With PBE0-D3(BJ) on r2SCAN+rVV10 geometries, we obtain for one H2O molecule in amorphous SiO₂ (densified) (at the bottleneck of one simulation cell, within a ring of 10 Si and 10 O, centered 1.53 Å from the nearest atom of the unperturbed glass, shortest contact H···O 1.48 Å) (remark: not checked against measurements; the glass is a bond-switching model; a lower path may be missing) a permeation energy barrier ΔE_perm (top of the easiest pathway through the glass, with the free gas as zero) of 0.90 eV and a bottleneck energy of the easiest diffusion path through the glass, relative to the most stable site of 1.44 eV.
Calculations on the fragmentation of gaseous InF(NH₂)₂ into InF(NH₂) and NH₂⁻ upon electron capture with CCSD(T)//ωB97X-D3(BJ) (remark: not checked against measurements) yield a thermochemical reaction threshold ΔE(0 K) of 2.30 eV.
With ωB97M-V//ωB97X-D3(BJ), we obtain for gaseous Ta(NtBu)(NMe2) (name: (tert-butylimido)(dimethylamido)tantalum) (remark: not checked against measurements) a vertical ionisation energy (VIE) of 6.22 eV, an adiabatic ionisation energy of 6.11 eV, a vertical electron affinity (VEA) of 0.37 eV and an adiabatic electron affinity of 0.67 eV.
With r2SCAN+rVV10, we obtain for the antipolar Pbca phase of ZrO₂ with 6.25% Ce substitution on the cation sublattice (epitaxial constraint: polar phase (001), biaxial strain -3%, orientation of lowest energy for this phase, 1 SQS, Zr₃₀Ce₂O₆₄) (remark: not checked against measurements) a min(apc, bpc, cpc) of 4.935 Å, a bpc (apc ≤ bpc ≤ cpc) of 5.130 Å and a longest pseudocubic axis of 5.325 Å.
Calculations on the reaction O-H* + MoO2Cl2 → O-MoO2Cl* + HCl at a full inhibitor layer of aniline (bound by aniline + OH* → C6H6N* + H2O; 3.9 per nm²), less one molecule per cell, on amorphous Ta2O5 with 4.7 OH per nm² (1.27 nm² cell, gas at 10 Pa) with transition-state theory on optB88-vdW//r2SCAN+rVV10 (remark: not checked against measurements; one patch of a glass that a learned potential made; the slab has a lower form; with estimated vibrations) yield a log10 of the site-normalised net rate (s⁻¹) at 250 °C, parallel reactions not considered of 0.0, a log10 of the site-normalised net rate (s⁻¹) at 400 °C, parallel reactions not considered of -0.1 and a log10 of the site-normalised net rate (s⁻¹) at 550 °C, parallel reactions not considered of -0.2.
With ωB97M-V/SMD//B3LYP-D4, we obtain for the third transition state in the aqueous cleavage of the Ge-O bond of GeCl3-OGeH3 (a cluster model of GeO2) by HF with H3O⁺ (3 further explicit waters, etchant at 1 mol/L, its parts already together, associative path; at this point: Ge-O forms and H transfer) a Ge-O WBO (bond to leaving group) of 0.53, an IAO-derived charge of the germanium center of 1.30 e, a leaving O atom charge (IAO) of -0.74 e and a forming-bond Ge–O Wiberg index of 0.05.
Calculations on HCl adsorbed on GaN(10-10), with one F on each top Ga and one H on each top N (coverage 1.01 per nm², intact) with r2SCAN+rVV10 (remark: at best metastable, as a reacted form is lower in r2SCAN+rVV10) yield a surface preparation energy (distortion to the adsorption geometry) of 0.03 eV, an adsorbate contribution to the deformation energy of 0.00 eV, an interaction energy of the deformed adsorbate and surface of -0.52 eV, a nonlocal correlation contribution to the adsorption energy (dispersion) of -0.14 eV, a zero-point vibrational energy difference upon adsorption of 0.04 eV and a highest harmonic ν̃ of the adsorbate of 2831 cm^-1.
Calculations on gaseous Ta(NtBu) (name: (tert-butylimido)tantalum) with PBE0-D3(BJ)//ωB97X-D3(BJ) (remark: not checked against measurements; a ground state's spin is unsure) yield an adiabatic ionisation energy of 6.74 eV.
Calculations on the reaction 5/3 AlH3(N(CH3)3)(g) + MoCl5(g) → Mo(s) + 5/3 AlCl3(g) + 5/3 N(CH3)3(g) + 5/2 H2(g) with rev-vdW-DF2 (remark: this method missed its lab check, putting depositions too far uphill) yield an electronic reaction energy ΔEr of -4.30 eV, a reaction Gibbs energy at 200 °C with all gaseous species at partial pressures of 1 bar of -6.28 eV, a reaction Gibbs energy at 300 °C with all gaseous species at partial pressures of 1 bar of -6.66 eV and a reaction Gibbs energy at 400 °C with all gaseous species at partial pressures of 1 bar of -7.04 eV.
Calculations on a Si dangling bond (backed by three Si, a centre of the Pb family) near the interface of SiO₂ on Si₀.₇₅Ge₀.₂₅(110) pseudomorphic to Si (0.7 Å into the Si0.75Ge0.25 from interface 2, total charge 0, reaction: Si-H → bare Si + H in a nearby bond) with r2SCAN + harmonic transition-state theory (remark: one path at one site in one model; only H's modes are counted; no tunnelling; the same calculation in HSE06 missed its lab check) yield a H/D KIE for the forward step at 125 °C of 2.0, a H/D KIE for the forward step at 400 °C of 1.7, a deuterium kinetic isotope effect (kH/kD) for the backward reaction at 125 °C of 1.9 and a deuterium kinetic isotope effect (kH/kD) for the backward reaction at 400 °C of 1.6.
With HISS, we obtain for the V(Ga)-V(O) associate in InGaZnO₄ (P2/m) (cation-ordered cell, O site with 2 Ga + 2 Zn neighbours and average bond length 1.99 Å, M = 1 μB at charge 0, M = 0 μB at charge -1) (remark: such values missed their lab check) a luminescence band width at 0 K for capture of an electron by the defect with charge 0 of 0.52 eV.
With r2SCAN+rVV10, we obtain for SiH(NMe2)3 adsorbed on Ir(111), with a quarter layer of O in fcc hollows (2×2) (0.98 intact molecules per nm²) (remark: at best metastable, as a reacted form is lower in r2SCAN+rVV10) a net atoms-in-molecules (Bader) charge on the adsorbate of 0.41 e and a change in work function on adsorption (ΔΦ) of -1.71 eV.
With HSE06 (partly with r2SCAN force constants) + T-matrix and Boltzmann transport, we obtain for an Y(Ge) center in diamond-cubic Ge (q = +1, Y relaxed off-site, no electron–phonon scattering) (remark: the same calculation in r2SCAN missed its lab check on dopants that give free carriers; rough, as it's largely extrapolated to long waves; from a small supercell, whose images affect the defect strongly; rough, as an atom is too loosely held to be harmonic) a phonon heat conductivity for 1 × 10²¹ defects per cubic centimeter at room temperature of 7.56 W/(m·K).
With r2SCAN + Boltzmann transport with a constant mean free path, we obtain for TlCu₂S₂ (I4/mmm) (r2SCAN-optimized geometry) (remark: not checked against measurements) a [ρ(B) − ρ(0)]/ρ(0) (orbital, B ⊥ J, mean of three axes, Bλ = 100 T nm) of 0.88 %, a [ρ(B) − ρ(0)]/ρ(0) (orbital, B ⊥ J, mean of three axes, Bλ = 1000 T nm) of 36 %, a longitudinal orbital magnetoresistance Δρ/ρ at Bℓ = 100 T nm, averaged over three axes of 0.46 % and a longitudinal orbital magnetoresistance Δρ/ρ at Bℓ = 1000 T nm, averaged over three axes of 17 %.
With PBEsol + defect scattering theory, we obtain for off-center substitutional C at the Al site in Al₂Ca (Fd3̄m) (remark: not checked against measurements) a dρ_0/dc (c → 0) of 16.1 μΩ cm per at.%.
Calculations on a Cl atom (in CH3AlCl; bonded to Al, and to Si of the surface) of reacted AlMe2Cl (split into CH3AlCl (on Co and Si) and CH3 (on Si)) on Si-terminated bare CoSi₂(111) surface (outermost trilayer Si-Co-Si) (θ = 0.91 nm⁻²) with r2SCAN on r2SCAN+rVV10 geometries (remark: other products may be lower) yield a ground-state Bader charge of Cl of -0.78 e, an atoms-in-molecules (AIM) charge on Cl with the core vacancy present and its charge counted of -0.11 e and a Bader electrons gained by the adsorbate upon core-hole creation (overestimates the charge transfer) of 0.49.